Computed values

CaSeO3 in P2_1/c (biaxially strained by +0.75% in the (010) plane) was studied in MACE-MPA-0 (machine-learned potential), where its strain energy per atom equals 0.471 meV atom⁻¹ and its half-trace of the in-plane stress tensor (compression negative) equals 0.656 GPa. FePt6Ni in P4/mmm (biaxially strained by +1.5% in the (001) plane) was studied in PBEsol, where its net spin moment equals 0.18 μB per atom. TiRh4Zn2Ge in P4/mmm (ordered P4/mmm structure with 33% unlike-atom pairs) was studied in PBEsol, where its N(E) within ~0.4 eV of EF equals 0.332 states/eV per atom and its total energy minus that of the P4/mmm configuration in which 100% of pairs are unlike equals -12.62 meV atom⁻¹. Within LDA, NaSr3Ta2O9 in P-3m1 (remark: doubtful: it includes the strain energy of another functional's geometry) is found to have a ΔHf of -3.19 eV per atom. Within PET-MAD-S 1.6 (machine-learned potential), Y2ScInAs4 in I-4m2 is found to have a mean atomic volume of 23.5 A^3/atom. Sn5S2Te3 in R-3m was studied in r2SCAN, where its ΔHf equals -0.30 eV per atom. Within r2SCAN+SOC, Ta3Ru3GeSi2 in P-62m (in the Hf3Ru3GeSi2 lattice) is found to have a N(E) within ~0.2 eV of EF of 0.933 states/eV per atom. Within HSE06+D3, C4H20B4Cl2N2O6 in P-1 (under 0.5 GPa pressure) (remark: doubtful: a label or description may not fit the structure that was computed) is found to have a c-axis length of 9.001 angstrom. Within HSE06, V2CrMn3 in R-3m is found to have a wavenumber of the lowest-lying optical phonon at the Brillouin zone centre (negative if imaginary) of 165.6 cm^-1. Within HSE06, InGeO3 in P-31m is found to have a calculated bandgap of 2.74 eV. Within r2SCAN, In2Al3As3Sb2 in Imm2 (+0.5% biaxial strain in the (001) plane) is found to have a mean atomic volume of 27.6 A^3/atom. Within r2SCAN+SOC, YScTi2V2Ir4 in C222 is found to have a N(E) within ~0.2 eV of EF of 0.706 states/eV per atom.